Simulation summary

[GGA-PBEsol] CsVCl₆ (F4̄3m, cubic): Hill shear modulus = 1.93 GPa, Hill Young's modulus E_H = 5.23 GPa, single-crystal elastic constant C11 = 7.50 GPa, single-crystal elastic constant C12 = 5.07 GPa, single-crystal elastic constant C44 = 2.64 GPa